Task: estimate the WC result for B2 RhAl (Pm-3m) (-0.5% uniaxial strain along [111]).
Answer: calculated band gap 0.0 eV

Task: estimate the hybrid DFT (HSE06) result for AlBN2 (P-4m2).
Answer: calculated band gap 4.4 eV